Computed values

GaInTi$_{6}$O$_{2}$ in Amm2; MACE-MPA-0 (machine-learned potential); aggregate shear-wave velocity V$_{S}$ 3.323 km/s; θ$_{D}$^el 456.9 K
Sr3SiO in Pnma, (001) surface, 14.1 Å film; BLYP; VBM depth below vacuum 1.67 eV
W$_{3}$TaS$_{2}$Se$_{6}$ in P$\bar{6}$m2, phosphorus substitutional on selenium (P$_\text{Se}$) (site 1 of 3), 1 in 18; DFT-r2SCAN (remark: doubtful: it includes the strain energy of another functional's geometry); substitutional energy 1.40 eV
(001) Al$_{3}$V$_{2}$ surface in P4$_{1}$32, 10.0 Å film; DFT (LDA); density of states within about 0.2 eV of the Fermi energy 0.833 states/eV per atom
tricopper silicide (Cu$_{3}$Si), thin film exposing the (0001) face, about 8 Å thick, with Pd for the outermost Cu; DFT-r2SCAN (remark: doubtful); density of states within about 0.2 eV of the Fermi energy 0.409 states/eV per atom
TiZr$_{3}$Si$_{4}$O$_{16}$ in C2; rigid-ion Morse (force field); arithmetic mean of the Voigt and Reuss shear moduli 104.5 GPa; Hill-averaged Young's modulus 272.6 GPa; maximum zone-centre phonon frequency ω$_{max}$ of the modelled cell 939.6 cm^-1; Poisson's ratio (Hill) 0.304; longitudinal wave velocity of the polycrystalline aggregate 8.776 km/s; aggregate shear-wave velocity V$_{S}$ 4.653 km/s
Rh$_{5}$Ba$_{2}$Ge$_{4}$ in Fmmm, neutral germanium-site vacancy (V$_\text{Ge}$), 33-atom cell; DFT-r2SCAN; mean radial displacement of the defect's first coordination shell (positive outward) 0.099 Å; maximum change in position of a host atom 0.159 Å
Cu$_{2}$PtC$_{6}$N$_{8}$H$_{6}$ in P$\bar{3}$m1, neutral copper-site vacancy (V$_\text{Cu}$), 69-atom cell, from the pure elements; rVV10 (remark: doubtful: the cell isn't fully relaxed); defect formation enthalpy ΔH$_{f}$ 2.16 eV
L12 Fe3Ni in Pm-3m, (111) surface, 6.0 Å film; DFT-PBEsol; E$_{vac}$ − E$_{F}$ 5.05 eV
M'-yttrium tantalate in P2/c, calcium substitutional on yttrium (Ca$_\text{Y}$), 1 in 4; DFT-r2SCAN; substitutional energy 4.54 eV
CuGaBr4 in I-4; WC (remark: doubtful: it includes the strain energy of another functional's geometry); formation energy -0.76 eV per atom
RuCaBN in P4/nmm; HSEsol; theoretical bandgap energy 0.00 eV
Zr$_{2}$ScMg$_{3}$ in C2/m, neutral scandium antisite on the zirconium site (Sc$_\text{Zr}$) (next to 5 Mg, 1 Sc and 6 Zr), 36-atom cell; DFT-PBEsol; density of states within about 0.4 eV of the Fermi energy 0.926 states/eV per atom
CdCaGe in P4/nmm; PET-OMat-S (machine-learned potential); atomic volume 24.4 Å³ per atom
NbZr$_{2}$Si$_{2}$ in P4/mbm; DFT-r2SCAN; density 6.206 g/cm3; mean distance to the closest neighbouring atom 2.593 Å; unit-cell edge length a 6.881 Å; c 3.747 Å; mean separation ⟨d⟩ between niobium and its 4 closest neighbors 2.723 Å
(10$\bar{1}$1) Ag$_{3}$Sc$_{2}$Mg$_{2}$ surface in R$\bar{3}$m, 8.1 Å film; r2SCAN+SOC; theoretical bandgap energy 0.00 eV
(10$\bar{1}$1) Ni$_{2}$Co$_{3}$ surface in R$\bar{3}$m, 8.5 Å film; EAM (force field); surface energy per unit area 2.17 J/m2
ZrNbSn2Te2Se6 in Pm; r2SCAN+D3(BJ); density of states within about 0.4 eV of the Fermi energy 0.264 states/eV per atom; mixing enthalpy with respect to Pm ZrNbSn$_{2}$Te$_{8}$ and Pm ZrNbSn$_{2}$Se$_{8}$ 7.939 meV/atom
(010) CdLiRbS$_{2}$ surface in C2/m, 4.2 Å film; DFT-HSE06; conduction band minimum below the vacuum level 2.06 eV
Zr$_{2}$Hf$_{2}$N$_{3}$ in R3m; DFT-r2SCAN (remark: doubtful: the average over energy may be far from the value at the Fermi level itself, and can even change the other way); density of states within about 0.4 eV of the Fermi energy 0.428 states/eV per atom
MgCu2I4 in I-42m; PET-MAD-S 1.6 (machine-learned potential); arithmetic mean of the Voigt and Reuss shear moduli 10.50 GPa; Hill-averaged Young's modulus 27.22 GPa; c$_{11}$ 30.84 GPa; c$_{12}$ 19.03 GPa; c$_{13}$ 17.64 GPa; c$_{33}$ 29.66 GPa
AlPdAg$_{5}$ in P1; DFT-PBEsol; formation energy -0.14 eV per atom
Al$_{2}$PtHf$_{6}$ in P$\bar{6}$2m; DFT-r2SCAN; density of states within about 0.4 eV of the Fermi energy 0.764 states/eV per atom
AgNa$_{4}$I$_{5}$ in R$\bar{3}$m, neutral iodine-site vacancy (V$_\text{I}$) (site 1 of 3), 30-atom cell; WC (remark: doubtful: the moment doesn't fit the electron count, so bands are partly filled on this k-mesh); cell spin magnetic moment 0.875 Bohr magnetons; largest single-site spin moment (m$_{max}$) 0.107 Bohr magnetons
(11$\bar{2}$0) BiKSeTe surface in R3m, 4.4 Å film; HISS+SOC; conduction band minimum below the vacuum level 2.93 eV
Zn3V2O8 in Cmce, Nb substituting for V, 1 in 4; DFT-r2SCAN; unit-cell edge length a 6.082 Å; lattice constant b 11.67 Å; c 8.307 Å; average nearest-neighbor distance at the 4-coordinate dopant site 1.859 Å; relative change in mean atomic volume 2.391 %
Ba$_{3}$SeF$_{3}$ in R$\bar{3}$, arsenic substitutional on selenium (As$_\text{Se}$), 1 in 4; DFT-r2SCAN; cell spin magnetic moment 0.997 Bohr magnetons; largest single-site spin moment (m$_{max}$) 0.014 Bohr magnetons
AlPtHf in P$\bar{6}$2c, palladium substitutional on platinum (Pd$_\text{Pt}$) (9-fold site), 1 in 12; DFT-PBEsol; density of states within about 0.4 eV of the Fermi energy 0.411 states/eV per atom
ScAl2N3 in P3m1, neutral Al vacancy (site 2 of 4), 48-atom cell; PBEsol+SOC; cell spin magnetic moment 3 Bohr magnetons; largest single-site spin moment (m$_{max}$) 0.470 Bohr magnetons; largest magnitude of the atomic orbital moment μ$_{L}$ 0.000 Bohr magnetons
Na2HgF4 in C2/m, (010) surface, 5.1 Å film; DFT-HSE06; theoretical bandgap energy 3.35 eV
(100) In$_{2}$Ti surface in Cmmm, 8.5 Å film; r2SCAN+SOC; density of states within about 0.2 eV of the Fermi energy 0.770 states/eV per atom
Pb$_{3}$ZnLa$_{5}$ in P6$_{3}$/mcm, neutral lanthanum antisite on the zinc site (La$_\text{Zn}$), 36-atom cell; DFT-HSE06; density of states within about 0.4 eV of the Fermi energy 0.905 states/eV per atom